Calculated properties

orthorhombic Cu2 Pd3 Sb1 (Cmmm)
functional: r²SCAN
volume: 14.8 Å³ per atom

trigonal BaGe2 (barium digermanide) (P-3m1)
functional: LDA
density of states within about 0.4 eV of the Fermi level: 0.194 states/eV per atom

orthorhombic Co1 Mo2 Ni1 (Pmm2)
functional: LDA
density of states within about 0.4 eV of the Fermi level: 0.893 states/eV per atom

orthorhombic Ga1 In1 P1 Sb1 (P222_1)
functional: LDA
formation energy: -0.14 eV per atom

orthorhombic As2 Mo1 Nb1 (Imm2), superlattice with 1/1 periodicity
functional: r²SCAN
density: 8.351 g/cm³
mean distance to the nearest neighbour: 2.581 Å
lattice constant a: 3.383 Å
lattice constant b: 3.434 Å
lattice constant c: 11.59 Å
mean distance from Nb to its 6 nearest neighbours: 2.606 Å

W2B (Pbcn)
functional: PET-MAD-S 1.6 (machine-learned potential)
formation energy: -0.13 eV per atom
experimental value: W2B (I4/mcm): formation enthalpy = -87 kJ/mol (single crystal)

tetragonal Bi1 Ga2 Sb1 (P-4m2), superlattice with 4/4 periodicity
functional: r²SCAN
volume: 30.4 Å³ per atom

orthorhombic Au3 Mg1 (Pmmn)
functional: GGA-PBEsol
density of states within about 0.4 eV of the Fermi level: 0.291 states/eV per atom

hexagonal Ni3Sn
functional: r2SCAN-L
density of states within about 0.4 eV of the Fermi level: 0.823 states/eV per atom

orthorhombic Al1 Ga1 Te3 (Pmm2), superlattice with 2/2 periodicity
functional: r²SCAN
remark: doubtful
mean electron effective mass: 0.43 electron masses

tetragonal Au1 Ba1 Cd1 Mg2 (I4mm)
functional: HSEsol+SOC
density of states within about 0.4 eV of the Fermi level: 0.567 states/eV per atom

orthorhombic Ga2 Ge1 La1 Pd1 (Imm2)
functional: SevenNet-0 (machine-learned potential)
highest zone-centre vibration of the computed cell: 206.4 cm⁻¹

trigonal In1 N1 Y1 (P3m1), superlattice with 4/4 periodicity
functional: GGA-PBEsol
formation energy: -0.58 eV per atom

tetragonal In2 Ir1 Sn2 (P4/nbm), superlattice with 2/2 periodicity
functional: PET-MAD-S 1.6 (machine-learned potential)
volume: 23.7 Å³ per atom

monoclinic Al1 Co1 Ni1 Si2 (P2/m), superlattice with 1/1 periodicity
functional: PBEsol+DMFT
largest lasting moment of a d shell in the paramagnet: 0.055 μB
largest instantaneous moment of a d shell: 1.288 μB
mass enhancement of the quasiparticles: 1.139

monoclinic SrO2 (strontium dioxide) (C2/c)
functional: AM05
calculated band gap: 2.80 eV